Relaxed structures from a DFT study of these cases:
- a regular As-As bond with added O near the interface of Al2O3 on As-terminated GaAs(001)
- a regular As-As bond near the interface of Al2O3 on As-terminated GaAs(001)

They can include metastable forms and reference structures, such as a clean host or a free molecule. Learned potentials proposed many of the starting structures, and made any amorphous part.

A periodic cell (Al56As56Ga48H4O79, charge +2), relaxed in HSE06:
243
Lattice="11.3358 0 0 0 11.3358 0 -0.0883 -0.3394 31.3893" pbc="T T T"
As 9.615 3.477 0.033
As 3.607 3.525 0.275
As 1.089 6.518 0.263
As 7.542 7.339 0.324
As 0.851 0.408 0.386
H 0.025 5.465 0.523
As 10.321 10.046 0.569
As 4.842 10.17 0.752
As 6.539 0.594 0.931
Ga 8.565 5.297 1.382
Ga 11.148 2.541 1.619
Ga 2.687 5.285 1.687
Ga 5.358 2.689 1.76
Ga 0.018 8.075 1.801
Ga 5.88 8.186 1.879
Ga 2.734 11.03 1.892
Ga 8.553 10.955 2.083
As 7.051 3.993 3.001
As 4.211 6.754 3.049
As 9.814 6.694 3.124
As 1.295 3.868 3.158
As 4.098 1.177 3.294
As 9.913 1.185 3.293
As 1.41 9.498 3.255
As 7.115 9.554 3.459
Ga 5.621 5.343 4.491
Ga 8.378 2.591 4.566
Ga 11.242 5.309 4.557
Ga 2.842 8.083 4.611
Ga 11.305 10.992 4.625
Ga 2.678 2.556 4.687
Ga 8.52 8.057 4.718
Ga 5.573 11.049 4.666
As 7.016 1.143 6.031
As 9.813 3.944 6.035
As 4.19 3.973 6.005
As 1.364 6.703 6.005
As 4.178 9.568 6.048
As 1.327 1.076 6.093
As 6.99 6.7 6.056
As 9.9 9.576 6.06
Ga 5.578 2.544 7.426
Ga -0.008 8.155 7.424
Ga 8.437 11.02 7.421
Ga 11.209 2.501 7.452
Ga 2.77 5.338 7.457
Ga 8.412 5.321 7.476
Ga 5.604 8.165 7.455
Ga 2.758 10.983 7.465
As 4.182 1.092 8.848
As 9.863 6.78 8.834
As 9.82 1.081 8.91
As 1.316 3.92 8.865
As 6.989 3.914 8.899
As 4.172 6.765 8.903
As 1.348 9.564 8.903
As 7.016 9.611 8.863
Ga 2.722 2.469 10.238
Ga 8.459 8.192 10.239
Ga 8.384 2.494 10.313
Ga 5.593 5.346 10.301
Ga 11.242 5.367 10.26
Ga 2.77 8.183 10.323
Ga 5.605 11.043 10.275
Ga 11.236 10.963 10.293
As 1.324 1.045 11.695
As 4.159 3.862 11.657
As 9.775 3.999 11.677
As 1.331 6.759 11.742
As 7.048 6.805 11.676
As 4.181 9.643 11.731
As 7.001 1.07 11.782
As 9.792 9.589 11.771
Ga 11.186 2.514 12.957
Ga 5.53 2.484 13.144
Ga 2.755 5.255 13.057
Ga 11.161 8.108 13.141
Ga 5.708 8.289 13.063
Ga 8.375 5.391 13.164
Ga 8.349 10.943 13.249
Ga 2.824 11.102 13.166
As 4.414 6.658 14.33
As 9.707 1.268 14.431
As 1.309 3.781 14.401
As 6.825 4.035 14.537
As 1.397 9.523 14.535
As 4.204 1.084 14.69
As 9.833 6.739 14.679
As 6.913 9.605 14.766
Ga 2.665 7.713 15.415
Ga 8.175 2.592 15.837
Ga 11.147 5.012 15.845
Ga 2.711 2.517 15.975
Ga 5.437 5.324 16.085
Ga 8.468 8.242 16.091
Ga 5.512 11.063 16.315
Ga 10.621 1.17 16.651
As 1.852 5.979 16.95
As 1.066 9.888 16.935
As 9.955 10.107 17.136
As 9.873 3.587 17.316
As 1.459 0.898 17.544
As 7.047 1.186 17.526
As 3.615 4.338 17.455
As 7.069 6.685 17.539
O 4.47 10.281 17.6
H 5.954 2.234 17.762
H 1.611 6.66 18.265
Al 8.658 5.202 18.673
Al 4.346 10.287 19.298
Al 10.05 9.878 19.514
O 9.77 6.087 19.692
Al 6.397 7.432 19.752
O 10.914 8.342 19.918
O 5.072 8.733 19.953
O 8.399 10.177 20.031
O 2.633 10.318 19.98
O 5.396 0.303 20.085
O 8.227 4.315 20.19
O 2.252 7.458 20.205
O 2.777 1.99 20.259
Al 1.245 9.08 20.328
Al 7.283 0.118 20.419
Al 1.527 0.582 20.404
O 5.512 3.258 20.442
O 0.116 10.66 20.415
O 5.148 6.273 20.463
O 8.281 1.592 20.611
Al 4.492 1.785 20.599
O 0.293 1.975 20.626
O 0.399 4.633 20.623
Al 3.957 7.582 20.691
O 2.885 4.674 20.836
Al 1.597 5.898 20.843
O 7.778 7.766 20.792
Al 7.27 3.057 20.858
Al 9.632 7.423 20.908
Al 1.58 3.264 20.981
Al 9.937 4.759 20.97
Al 4.633 4.71 21.175
Al 10.026 1.668 21.329
Al 7.895 9.179 21.958
O 9.729 3.275 22.095
O 9.654 8.925 22.097
O 1.131 9.058 22.113
O 9.772 6.074 22.181
O 7.273 10.873 22.171
O 1.832 0.611 22.266
O 4.445 1.691 22.36
O 3.785 7.724 22.424
Al 11.007 10.125 22.391
O 10.203 0.392 22.501
O 1.355 6.369 22.538
O 7.043 2.9 22.623
O 1.511 3.437 22.901
O 4.891 4.528 22.88
O 4.199 10.237 22.922
Al 3.454 0.376 23.033
Al 2.102 7.922 23.018
O 6.696 8.485 23.191
Al 4.954 8.795 23.288
Al 5.481 2.6 23.473
Al 8.603 3.056 23.45
Al 1.384 1.781 23.574
Al 1.34 5.054 23.738
Al 7.56 0.212 23.806
Al 9.564 5.934 23.92
O 8.691 1.53 24.238
O 11.263 10.316 24.184
O 6.054 0.932 24.379
O 8.513 4.512 24.376
O 2.772 1.11 24.495
O 8.788 7.402 24.453
Al 10.102 0.39 24.554
O 0.01 1.784 24.617
Al 4.628 5.046 24.619
O 2.793 5.595 24.605
O 8.709 10.392 24.573
O 11.123 5.362 24.662
O 2.088 8.487 24.667
Al 6.748 7.653 24.858
O 4.971 3.308 24.967
O 6.309 5.925 25.042
O 4.943 8.232 24.952
Al 9.143 8.87 25.376
Al 0.81 9.508 25.418
Al 3.499 9.004 25.827
Al 7.521 4.884 25.855
O 4.276 10.593 25.932
Al 5.631 0.363 26.013
Al 2.885 0.536 26.191
O 7.597 8.501 26.282
O 10.758 8.745 26.302
Al 0.016 1.976 26.404
Al 2.763 6.023 26.399
O 1.955 10.326 26.405
O 10.347 0.497 26.499
O 4.179 5.03 26.498
Al 10.846 5.115 26.512
O 9.008 5.618 26.608
Al 4.755 3.377 26.746
O 4.478 1.505 26.846
O 1.741 1.856 26.825
O 7.012 0.044 26.927
O 10.638 3.454 26.96
O 6.577 3.823 26.971
O 1.167 5.601 26.965
O 3.187 7.677 26.975
Al 7.733 8.391 28.014
Al 11.139 8.675 28.125
Al 10.354 0.305 28.274
O 3.788 3.143 28.43
Al 8.85 5.644 28.388
O 7.443 6.727 28.508
Al 6.962 0.122 28.643
Al 1.752 2.352 28.571
O 10.573 5.503 28.633
O 9.429 8.597 28.627
O 11.229 1.763 28.712
Al 6.832 3.562 28.746
O 1.062 7.609 28.689
O 0.215 10.332 28.672
Al 4.467 1.386 28.754
Al 2.978 7.703 28.771
O 8.501 4.015 28.877
Al 1.071 5.729 28.901
O 5.161 -0.253 28.993
O 6.256 1.917 28.991
O 8.826 0.013 29.107
O 2.683 0.885 29.084
Al 10.568 3.526 29.057
O 1.085 3.886 29.142
O 2.931 5.892 29.08
O 7.137 9.537 29.231
O 4.856 7.791 29.304
O 5.683 4.852 29.415
O 2.951 9.423 29.389
Al 3.924 4.482 29.64
Al 1.765 10.744 29.568
Al 6.119 6.567 29.753
Al 4.76 9.545 29.751
Al 8.824 9.736 29.957
H 6.821 0.434 30.866

A periodic cell (Al56As56Ga48H4O79, charge +1, net moment 1 μB), relaxed in HSE06:
243
Lattice="11.3358 0 0 0 11.3358 0 -0.0883 -0.3394 31.3893" pbc="T T T"
As 9.609 3.462 0.021
As 3.611 3.523 0.258
As 1.086 6.504 0.254
As 7.537 7.322 0.323
As 0.848 0.397 0.38
H 0.02 5.446 0.495
As 10.318 10.034 0.558
As 4.836 10.154 0.743
As 6.531 0.578 0.928
Ga 8.551 5.273 1.38
Ga 11.132 2.525 1.62
Ga 2.676 5.265 1.685
Ga 5.347 2.673 1.756
Ga 0.005 8.051 1.794
Ga 5.865 8.162 1.874
Ga 2.724 11.008 1.889
Ga 8.543 10.932 2.079
As 7.04 3.968 2.999
As 4.193 6.734 3.049
As 9.801 6.668 3.114
As 1.282 3.846 3.153
As 1.395 9.473 3.244
As 4.086 1.158 3.285
As 9.9 1.16 3.291
As 7.101 9.531 3.451
Ga 5.603 5.314 4.492
Ga 8.361 2.56 4.574
Ga 11.223 5.283 4.559
Ga 2.814 8.059 4.618
Ga 11.288 10.958 4.626
Ga 2.661 2.527 4.685
Ga 8.5 8.026 4.714
Ga 5.556 11.024 4.665
As 6.997 1.11 6.034
As 4.172 3.94 6
As 9.797 3.915 6.035
As 1.335 6.674 6.009
As 6.97 6.669 6.048
As 4.152 9.549 6.042
As 1.31 1.044 6.084
As 9.882 9.535 6.056
Ga 5.556 2.509 7.436
Ga 5.571 8.132 7.446
Ga 11.285 8.109 7.449
Ga 8.417 10.972 7.423
Ga 11.195 2.464 7.453
Ga 2.747 5.302 7.457
Ga 8.384 5.285 7.482
Ga 2.735 10.959 7.479
As 9.799 1.043 8.892
As 4.156 1.073 8.862
As 1.304 3.877 8.862
As 6.961 3.882 8.904
As 4.149 6.729 8.888
As 9.814 6.726 8.865
As 1.323 9.525 8.894
As 6.984 9.563 8.85
Ga 8.361 2.446 10.306
Ga 2.724 2.471 10.284
Ga 5.558 5.317 10.313
Ga 11.209 5.289 10.272
Ga 2.732 8.127 10.321
Ga 8.374 8.128 10.272
Ga 11.217 10.931 10.287
Ga 5.579 10.996 10.269
As 1.329 1.004 11.676
As 4.138 3.901 11.723
As 9.752 3.906 11.701
As 1.292 6.685 11.713
As 9.741 9.545 11.717
As 4.171 9.579 11.694
As 6.954 1.048 11.762
As 6.978 6.729 11.754
Ga 11.182 2.418 12.985
Ga 11.12 8.056 13.063
Ga 5.56 8.187 13.131
Ga 2.774 10.968 13.139
Ga 5.553 2.51 13.163
Ga 2.712 5.291 13.157
Ga 8.341 5.279 13.207
Ga 8.339 10.936 13.192
As 1.275 3.737 14.418
As 1.236 9.486 14.389
As 9.76 1.109 14.487
As 4.184 1.086 14.616
As 9.819 6.66 14.632
As 4.134 6.805 14.554
As 6.915 3.89 14.689
As 6.911 9.535 14.698
Ga 11.282 11.061 15.761
Ga 11.131 4.974 15.887
Ga 2.65 2.451 16.008
Ga 5.353 5.279 16.041
Ga 2.498 7.989 15.971
Ga 5.705 -0.155 16.128
Ga 8.466 2.505 16.059
Ga 8.348 8.047 16.05
As 3.012 10.262 16.658
As 1.797 5.888 17.076
As 9.869 9.644 17.103
As 1.48 0.684 17.433
As 10.086 3.55 17.503
As 3.606 4.251 17.466
As 6.995 6.587 17.539
As 7.186 1.049 17.61
O 4.548 10.498 17.735
H 6.131 2.126 17.873
H 1.325 6.201 18.48
Al 8.729 5.202 18.616
Al 10.114 9.869 19.467
Al 4.408 10.347 19.468
O 9.782 6.134 19.684
Al 6.445 7.431 19.738
O 10.978 8.353 19.953
O 5.125 8.765 19.974
O 2.691 10.354 20.039
O 5.437 0.355 20.15
O 8.502 10.211 20.074
O 2.8 2.009 20.24
O 8.245 4.367 20.19
O 2.306 7.512 20.212
Al 1.293 9.109 20.347
Al 7.358 0.162 20.365
Al 1.55 0.609 20.389
O 5.54 3.296 20.445
O 0.161 10.676 20.375
O 5.183 6.302 20.477
O 8.32 1.646 20.603
Al 4.512 1.84 20.604
O 0.327 1.997 20.616
O 0.417 4.662 20.628
Al 4.002 7.608 20.7
O 2.907 4.706 20.823
Al 1.618 5.937 20.791
O 7.811 7.808 20.78
Al 7.301 3.105 20.853
Al 9.949 4.791 20.941
Al 9.662 7.446 20.909
Al 1.6 3.296 20.954
Al 4.653 4.742 21.167
Al 10.058 1.704 21.31
Al 7.942 9.23 21.927
O 9.76 3.306 22.089
O 9.69 8.934 22.124
O 1.168 9.102 22.127
O 7.309 10.917 22.144
O 9.792 6.095 22.175
O 1.854 0.637 22.257
O 4.445 1.747 22.365
O 3.824 7.762 22.433
Al 11.029 10.145 22.385
O 10.238 0.42 22.483
O 1.387 6.399 22.507
O 7.067 2.934 22.619
O 1.537 3.462 22.887
O 4.911 4.562 22.876
O 4.249 10.285 22.895
Al 3.475 0.41 23.022
Al 2.133 7.943 23.009
O 6.734 8.531 23.182
Al 4.994 8.84 23.28
Al 8.631 3.084 23.436
Al 5.503 2.639 23.464
Al 1.403 1.808 23.556
Al 1.359 5.083 23.703
Al 7.581 0.242 23.78
Al 9.585 5.957 23.905
O 8.715 1.557 24.222
O -0.053 10.345 24.181
O 6.078 0.962 24.366
O 8.537 4.535 24.374
Al 10.123 0.418 24.536
O 2.785 1.132 24.488
O 8.805 7.417 24.454
O 0.031 1.811 24.604
Al 4.645 5.075 24.611
O 11.147 5.388 24.645
O 2.805 5.623 24.591
O 8.729 10.423 24.561
O 2.114 8.511 24.66
Al 6.781 7.681 24.839
O 4.974 8.267 24.943
O 4.989 3.337 24.961
O 6.329 5.954 25.037
Al 9.165 8.898 25.358
Al 0.834 9.532 25.407
Al 7.541 4.91 25.847
Al 3.525 9.025 25.816
O 4.294 10.618 25.916
Al 5.65 0.389 25.996
Al 2.902 0.559 26.181
O 7.62 8.53 26.271
O 10.779 8.767 26.288
Al 0.036 2 26.388
Al 2.77 6.044 26.384
O 1.975 10.348 26.4
O 10.364 0.525 26.488
O 4.188 5.054 26.488
Al 10.864 5.132 26.491
O 9.031 5.639 26.606
Al 4.769 3.401 26.738
O 4.495 1.527 26.836
O 1.757 1.877 26.818
O 7.024 0.069 26.92
O 10.657 3.476 26.949
O 6.592 3.848 26.963
O 1.177 5.625 26.961
O 3.203 7.696 26.962
Al 7.751 8.409 28
Al 11.156 8.695 28.11
Al 10.371 0.33 28.26
O 3.8 3.162 28.419
Al 8.868 5.663 28.385
O 7.458 6.746 28.497
Al 6.975 0.141 28.635
Al 1.766 2.368 28.565
O 10.586 5.516 28.647
O 9.447 8.614 28.613
Al 4.48 1.404 28.745
O 11.245 1.784 28.708
Al 6.844 3.581 28.738
O 1.076 7.629 28.68
O 0.227 10.353 28.658
Al 2.991 7.72 28.758
O 8.511 4.034 28.868
Al 1.082 5.748 28.903
O 5.173 -0.236 28.986
O 6.269 1.936 28.983
O 8.842 0.034 29.092
O 2.696 0.9 29.074
Al 10.584 3.546 29.061
O 1.102 3.903 29.136
O 2.944 5.912 29.077
O 7.157 9.555 29.217
O 4.87 7.811 29.284
O 5.691 4.869 29.4
O 2.962 9.44 29.374
Al 3.933 4.497 29.635
Al 1.775 10.76 29.561
Al 6.13 6.583 29.74
Al 4.767 9.562 29.742
Al 8.843 9.758 29.939
H 6.82 0.414 30.862

A periodic cell (Al56As56Ga48H4O79, charge +1, net moment 1 μB), relaxed in HSE06:
243
Lattice="11.3358 0 0 0 11.3358 0 -0.0883 -0.3394 31.3893" pbc="T T T"
As 9.56 3.448 0.181
As 3.608 3.545 0.274
As 1.117 6.547 0.291
As 7.523 7.336 0.342
As 0.84 0.412 0.398
H 0.047 5.494 0.532
As 10.305 10.051 0.564
As 4.83 10.168 0.748
As 6.527 0.596 0.936
Ga 8.529 5.323 1.46
Ga 11.156 2.523 1.707
Ga 2.693 5.288 1.711
Ga 5.346 2.696 1.768
Ga 0.011 8.082 1.824
Ga 5.864 8.185 1.893
Ga 2.726 11.027 1.904
Ga 8.54 10.951 2.09
As 7.031 3.983 3.042
As 4.207 6.751 3.08
As 1.307 3.871 3.193
As 9.813 6.704 3.159
As 4.093 1.175 3.305
As 9.899 1.158 3.337
As 1.403 9.5 3.277
As 7.105 9.551 3.471
Ga 5.608 5.336 4.532
Ga 8.367 2.58 4.605
Ga 11.237 5.305 4.591
Ga 2.831 8.079 4.64
Ga 2.679 2.543 4.719
Ga 8.505 8.06 4.748
Ga 5.564 11.042 4.687
Ga 11.297 10.975 4.668
As 4.183 3.959 6.038
As 1.358 6.695 6.035
As 1.324 1.065 6.12
As 7.005 1.128 6.061
As 9.81 3.934 6.062
As 6.984 6.692 6.082
As 4.173 9.56 6.073
As 9.89 9.563 6.096
Ga 5.57 2.525 7.465
Ga 11.207 2.489 7.486
Ga 2.764 5.324 7.494
Ga 8.407 5.311 7.508
Ga -0.021 8.14 7.464
Ga 5.597 8.152 7.489
Ga 2.752 10.969 7.501
Ga 8.426 11.006 7.461
As 4.176 1.073 8.882
As 9.818 1.065 8.934
As 1.314 3.902 8.896
As 6.986 3.899 8.922
As 4.169 6.749 8.93
As 9.851 6.765 8.87
As 1.343 9.547 8.93
As 7.011 9.59 8.898
Ga 2.723 2.453 10.284
Ga 8.381 2.479 10.34
Ga 5.588 5.324 10.335
Ga 11.242 5.355 10.293
Ga 8.45 8.175 10.294
Ga 11.23 10.943 10.329
Ga 5.587 11.009 10.316
Ga 2.764 8.163 10.361
As 1.324 1.016 11.723
As 4.147 3.863 11.693
As 9.775 3.983 11.696
As 7.032 6.78 11.718
As 6.998 1.046 11.792
As 1.324 6.741 11.767
As 4.168 9.611 11.77
As 9.808 9.559 11.812
Ga 11.189 2.496 12.973
Ga 5.527 2.462 13.149
Ga 2.754 5.274 13.115
Ga 5.646 8.207 13.128
Ga 8.387 5.377 13.198
Ga 11.215 8.111 13.213
Ga 2.772 11.033 13.228
Ga 8.347 10.917 13.261
As 9.704 1.25 14.434
As 1.316 3.756 14.407
As 4.296 6.675 14.434
As 6.836 3.999 14.541
As 1.52 9.367 14.601
As 4.202 1.054 14.677
As 9.86 6.716 14.706
As 6.901 9.573 14.757
Ga 8.205 2.59 15.857
Ga 11.229 5.022 15.887
Ga 2.719 2.48 15.972
Ga 5.412 5.276 16.044
Ga 3.067 8.013 16.017
Ga 8.451 8.214 16.082
Ga 5.544 11.066 16.289
Ga 10.624 1.152 16.646
As 1.011 9.857 16.932
As 1.922 5.953 17.011
As 9.883 10.116 17.107
As 9.909 3.583 17.324
As 1.459 0.866 17.538
As 7.066 1.175 17.537
As 3.651 4.25 17.459
As 7.045 6.656 17.506
O 4.507 10.333 17.601
H 5.961 2.213 17.769
H 1.449 6.22 18.424
Al 8.656 5.2 18.631
Al 4.356 10.31 19.287
Al 10.044 9.89 19.469
O 9.775 6.093 19.641
Al 6.4 7.437 19.705
O 10.909 8.355 19.882
O 5.093 8.756 19.933
O 8.401 10.183 20.049
O 2.648 10.336 19.959
O 5.393 0.328 20.081
O 2.782 2.012 20.231
O 8.232 4.33 20.168
O 2.272 7.497 20.164
Al 1.536 0.592 20.35
Al 1.253 9.095 20.263
Al 7.28 0.145 20.377
O 5.521 3.283 20.438
O 5.151 6.291 20.439
O 0.116 10.669 20.373
O 8.282 1.613 20.608
Al 4.495 1.815 20.573
O 0.301 1.983 20.622
O 0.403 4.643 20.591
Al 1.605 5.921 20.746
Al 3.969 7.608 20.653
O 7.778 7.772 20.746
Al 7.276 3.081 20.849
O 2.891 4.692 20.791
Al 1.588 3.282 20.934
Al 9.941 4.766 20.92
Al 9.626 7.431 20.851
Al 4.632 4.735 21.153
Al 10.028 1.678 21.312
Al 7.9 9.209 21.888
O 9.737 3.292 22.076
O 9.762 6.088 22.123
O 9.651 8.914 22.066
O 1.138 9.071 22.057
O 7.257 10.893 22.143
O 1.867 0.606 22.22
O 4.454 1.72 22.34
Al 11.004 10.109 22.33
O 3.802 7.744 22.39
O 10.188 0.371 22.456
O 1.387 6.384 22.459
O 7.05 2.948 22.619
O 1.535 3.449 22.857
O 4.879 4.558 22.868
O 4.227 10.249 22.923
Al 3.483 0.387 23.002
Al 2.112 7.94 22.957
O 6.716 8.494 23.16
Al 4.975 8.798 23.257
Al 8.616 3.082 23.437
Al 1.42 1.784 23.498
Al 5.484 2.634 23.455
Al 1.365 5.078 23.654
Al 7.547 0.227 23.772
Al 9.568 5.968 23.85
O 11.235 10.272 24.134
O 8.697 1.538 24.191
O 6.051 0.956 24.36
O 8.547 4.542 24.372
O 8.795 7.41 24.442
Al 10.097 0.37 24.468
O 2.788 1.127 24.463
O 0.033 1.717 24.502
O 8.692 10.405 24.549
Al 4.633 5.071 24.612
O 11.148 5.428 24.558
O 2.778 5.602 24.59
O 2.092 8.487 24.617
Al 6.766 7.667 24.832
O 4.953 8.232 24.925
O 4.992 3.336 24.959
O 6.334 5.939 25.043
Al 9.151 8.889 25.351
Al 0.809 9.501 25.368
Al 3.499 9.005 25.784
Al 7.562 4.913 25.859
O 4.273 10.596 25.913
Al 5.62 0.377 25.987
Al 2.878 0.538 26.157
Al 0.021 1.974 26.258
Al 10.861 5.087 26.348
O 7.612 8.505 26.272
O 10.762 8.764 26.282
Al 2.73 6.026 26.385
O 1.948 10.325 26.355
O 10.356 0.514 26.461
O 4.165 5.052 26.48
O 9.071 5.629 26.64
Al 4.768 3.403 26.738
O 10.659 3.45 26.682
O 4.462 1.515 26.819
O 1.703 1.826 26.815
O 6.994 0.058 26.909
O 3.161 7.688 26.947
O 6.598 3.859 26.971
O 1.112 5.624 26.963
Al 7.754 8.388 28.004
Al 11.145 8.726 28.099
Al 10.334 0.378 28.239
O 3.838 3.172 28.405
Al 8.887 5.611 28.419
O 7.48 6.724 28.519
Al 6.944 0.139 28.623
Al 1.64 2.335 28.555
O 9.443 8.633 28.614
Al 4.447 1.411 28.729
Al 6.825 3.573 28.748
O 1.039 7.628 28.677
Al 2.959 7.716 28.746
O 0.206 10.394 28.651
O 11.146 1.853 28.761
O 8.495 3.996 28.93
O 10.561 5.44 28.859
Al 1.043 5.736 28.895
O 5.14 -0.236 28.985
O 6.249 1.924 28.975
O 2.909 5.904 29.047
O 8.813 0.05 29.079
O 2.65 0.921 29.08
O 1.103 3.889 29.198
O 7.145 9.549 29.21
O 4.851 7.804 29.286
Al 10.57 3.574 29.38
O 5.678 4.874 29.411
O 2.934 9.438 29.373
Al 3.914 4.497 29.62
Al 1.754 10.767 29.569
Al 6.126 6.581 29.744
Al 4.743 9.557 29.739
Al 8.833 9.778 29.925
H 6.813 0.427 30.87

A periodic cell (Al56As56Ga48H4O79), relaxed in HSE06:
243
Lattice="11.3358 0 0 0 11.3358 0 -0.0883 -0.3394 31.3893" pbc="T T T"
As 9.618 3.465 0.024
As 3.616 3.529 0.259
As 1.095 6.507 0.256
As 7.536 7.315 0.325
As 0.851 0.391 0.383
H 0.028 5.45 0.489
As 10.317 10.029 0.559
As 4.84 10.146 0.744
As 6.533 0.573 0.933
Ga 8.552 5.268 1.381
Ga 11.135 2.519 1.622
Ga 2.677 5.262 1.69
Ga 5.347 2.668 1.758
Ga 0.007 8.046 1.796
Ga 5.869 8.155 1.876
Ga 2.728 11.001 1.888
Ga 8.543 10.925 2.082
As 7.043 3.96 2.999
As 4.197 6.728 3.052
As 9.804 6.661 3.116
As 1.286 3.838 3.156
As 1.399 9.467 3.244
As 4.089 1.149 3.287
As 9.902 1.153 3.291
As 7.105 9.521 3.456
Ga 5.606 5.305 4.493
Ga 8.363 2.553 4.576
Ga 11.225 5.274 4.563
Ga 2.818 8.053 4.619
Ga 11.291 10.951 4.625
Ga 2.664 2.517 4.69
Ga 8.505 8.015 4.719
Ga 5.557 11.013 4.671
As 7 1.102 6.033
As 4.178 3.93 5.999
As 9.799 3.905 6.038
As 1.343 6.665 6.008
As 6.975 6.656 6.049
As 4.153 9.537 6.049
As 1.312 1.031 6.085
As 9.894 9.525 6.054
Ga 5.56 2.5 7.441
Ga 8.422 10.96 7.418
Ga 11.198 2.451 7.457
Ga 2.754 5.294 7.458
Ga 8.386 5.272 7.491
Ga 5.572 8.111 7.451
Ga 11.3 8.103 7.454
Ga 2.733 10.948 7.489
As 6.983 9.554 8.835
As 9.802 1.024 8.888
As 4.151 1.071 8.86
As 1.311 3.869 8.853
As 6.964 3.867 8.913
As 4.163 6.7 8.9
As 9.821 6.725 8.854
As 1.343 9.503 8.913
Ga 8.362 2.421 10.313
Ga 2.727 2.476 10.294
Ga 5.558 5.283 10.348
Ga 11.22 5.289 10.258
Ga 2.769 8.107 10.348
Ga 8.369 8.119 10.259
Ga 11.216 10.91 10.291
Ga 5.575 10.986 10.256
As 1.331 0.997 11.657
As 9.761 3.903 11.663
As 1.316 6.655 11.71
As 6.99 6.718 11.746
As 9.722 9.533 11.703
As 4.23 9.554 11.711
As 6.934 1.026 11.755
As 4.144 3.863 11.777
Ga 11.19 2.433 12.959
Ga 11.143 8.056 13.019
Ga 2.807 10.973 13.095
Ga 5.539 2.43 13.234
Ga 2.724 5.282 13.208
Ga 8.347 5.255 13.184
Ga 5.661 8.198 13.191
Ga 8.305 10.913 13.191
As 1.208 9.573 14.277
As 9.662 1.191 14.398
As 1.307 3.663 14.441
As 9.873 6.596 14.565
As 4.155 6.869 14.574
As 4.186 0.956 14.68
As 6.889 3.908 14.679
As 7.007 9.526 14.806
Ga 11.2 -0.141 15.621
Ga 2.407 8.103 15.833
Ga 11.144 4.918 15.876
Ga 2.674 2.327 16.049
Ga 8.407 2.519 16.068
Ga 5.357 5.319 16.055
Ga 8.549 8 16.068
Ga 5.559 10.993 16.32
As 1.788 5.917 16.974
As 10.326 9.509 17.11
As 3.574 4.263 17.433
As 1.236 0.701 17.453
As 10.055 3.541 17.499
As 7.036 6.625 17.533
As 7.111 1.067 17.582
As 1.474 9.526 17.671
O 4.537 10.274 17.662
H 6.055 2.142 17.835
H 1.35 6.273 18.377
Al 8.72 5.208 18.624
Al 4.412 10.358 19.357
Al 10.121 9.913 19.457
O 9.764 6.143 19.693
Al 6.435 7.467 19.729
O 10.902 8.384 20.013
O 5.126 8.782 19.994
O 8.493 10.235 20.005
O 5.448 0.371 20.098
O 2.771 10.51 20.125
O 8.236 4.37 20.193
O 2.321 7.499 20.215
Al 1.298 9.144 20.196
Al 7.35 0.18 20.303
O 2.791 2.052 20.25
Al 1.564 0.634 20.439
O 5.528 3.295 20.441
O 0.127 10.734 20.423
O 5.191 6.306 20.464
O 8.325 1.653 20.599
Al 4.504 1.824 20.586
O 0.331 2.029 20.649
O 0.415 4.693 20.635
Al 4.009 7.616 20.692
Al 7.292 3.1 20.839
O 2.903 4.728 20.835
Al 1.618 5.963 20.808
O 7.791 7.832 20.79
Al 9.943 4.808 20.944
Al 9.635 7.471 20.919
Al 1.599 3.326 20.956
Al 4.652 4.749 21.155
Al 10.058 1.713 21.309
Al 7.921 9.246 21.935
O 1.186 9.136 22.039
O 9.757 3.32 22.09
O 7.298 10.931 22.114
O 9.776 6.107 22.181
O 9.655 8.959 22.161
O 1.84 0.675 22.293
Al 11.034 10.156 22.322
O 4.455 1.723 22.353
O 3.832 7.766 22.427
O 10.216 0.436 22.498
O 1.38 6.434 22.52
O 7.059 2.936 22.611
O 1.539 3.499 22.902
O 4.907 4.559 22.87
Al 3.458 0.417 23.025
Al 2.129 8.002 22.953
O 4.192 10.271 23.043
O 6.729 8.547 23.199
Al 4.987 8.829 23.291
Al 8.623 3.093 23.425
Al 5.496 2.64 23.451
Al 1.416 1.852 23.573
Al 1.361 5.117 23.703
Al 7.577 0.258 23.751
Al 9.579 5.964 23.905
O -0.059 10.341 24.146
O 8.706 1.572 24.222
O 6.077 0.962 24.367
O 8.536 4.538 24.376
Al 10.123 0.424 24.482
O 2.802 1.171 24.502
O 8.792 7.415 24.468
O 0.03 1.823 24.601
Al 4.646 5.078 24.602
O 2.812 5.618 24.599
O 2.107 8.515 24.632
O 8.716 10.441 24.555
O 11.143 5.4 24.651
Al 6.781 7.684 24.846
O 5 3.343 24.957
O 6.33 5.954 25.04
O 4.974 8.251 24.957
Al 9.163 8.917 25.334
Al 0.828 9.538 25.371
Al 7.541 4.909 25.843
Al 3.518 9.029 25.792
Al 5.653 0.387 25.994
O 4.294 10.616 25.968
Al 2.902 0.56 26.178
O 7.623 8.546 26.271
O 10.778 8.778 26.273
Al 0.032 1.999 26.375
Al 2.772 6.047 26.377
O 1.96 10.356 26.374
O 10.365 0.531 26.488
O 4.19 5.056 26.496
Al 10.864 5.13 26.482
O 9.033 5.632 26.612
Al 4.773 3.404 26.73
O 4.502 1.536 26.838
O 1.751 1.875 26.825
O 7.022 0.079 26.931
O 10.666 3.476 26.962
O 6.595 3.851 26.966
O 1.177 5.625 26.962
O 3.189 7.704 26.953
Al 7.76 8.419 27.994
Al 11.161 8.707 28.087
Al 10.373 0.34 28.254
O 3.801 3.165 28.423
Al 8.87 5.664 28.387
O 7.466 6.756 28.5
Al 6.977 0.149 28.642
Al 1.761 2.37 28.567
O 9.456 8.623 28.608
Al 4.482 1.41 28.741
O 11.247 1.786 28.733
Al 6.842 3.587 28.738
O 10.587 5.516 28.662
O 1.071 7.635 28.674
Al 2.987 7.727 28.745
O 0.229 10.36 28.655
O 8.508 4.039 28.88
Al 1.082 5.753 28.894
O 5.177 -0.228 29.003
O 6.27 1.943 28.994
O 8.847 0.044 29.096
O 2.697 0.904 29.079
Al 10.591 3.549 29.061
O 1.108 3.909 29.142
O 2.943 5.921 29.079
O 7.167 9.559 29.22
O 4.872 7.817 29.278
O 5.69 4.877 29.399
O 2.96 9.444 29.373
Al 3.931 4.504 29.629
Al 1.774 10.765 29.557
Al 6.131 6.591 29.734
Al 4.764 9.565 29.74
Al 8.854 9.766 29.93
H 6.826 0.406 30.869
